compound  symmetry  system  theory  result
C4H12F2Ga2N2O8P2  P-1  n-type carriers  r²SCAN + SOC  thermopower S with 1e+18 carriers/cm³ at 900 K -598 uV/K; thermopower S with 1e+19 carriers/cm³ at 900 K -400 uV/K; thermopower S with 1e+20 carriers/cm³ at 900 K -210 uV/K; thermopower S with 1e+21 carriers/cm³ at 900 K -60 uV/K
Sr2Pd3O8  R-3m  holes in the valence band  HSE06 + SOC  thermopower S with 1e+18 carriers/cm³ at 900 K 784 uV/K; thermopower S with 1e+19 carriers/cm³ at 900 K 585 uV/K; thermopower S with 1e+20 carriers/cm³ at 900 K 388 uV/K; thermopower S with 1e+21 carriers/cm³ at 900 K 198 uV/K
NbS3-HP  P21/m  at 600 K  r²SCAN+rVV10  median mean free path (MFP) of heat-conducting phonons 23 nm; median group velocity of heat-carrying phonons 2.6 km s⁻¹; median heat-carrier lifetime 7.4 ps
MgB12C2  Imma  holes in the valence band  HSE06 + SOC  peak relaxation-time-normalized power factor at 300 K 21 ×10¹⁰ W/(m K² s); peak relaxation-time-normalized power factor at 600 K 56 ×10¹⁰ W/(m K² s); peak relaxation-time-normalized power factor at 900 K 83 ×10¹⁰ W/(m K² s)
Li3Sc(BO3)2  P2_1/c  at T = 300 K  r²SCAN  phonon frequency at which cumulative κ_lat reaches 50% of the total 82 cm^-1; phonon frequency at which cumulative κ_lat reaches 90% of the total 186 cm^-1
CuZn2GaSe4  R3m  -  r²SCAN  highest lattice vibrational frequency 259 cm^-1; mean vibrational frequency 143 cm^-1; ΘD from the first moment of the phonon DOS 274 K; width of the largest phonon bandgap 0 cm^-1; ZPE 26.5 meV atom⁻¹; specific heat at constant volume at 298 K 0.328 kJ/(kg K)
α-Ta  -  at T = 300 K  r²SCAN  phonon frequency at which cumulative κ_lat reaches 50% of the total 107 cm^-1; phonon frequency at which cumulative κ_lat reaches 90% of the total 141 cm^-1
RbBiTe2  R-3m  -  r²SCAN+rVV10  Rb-projected mean phonon frequency 73 cm^-1; Bi-projected mean phonon frequency 67 cm^-1; Te-projected mean phonon frequency 87 cm^-1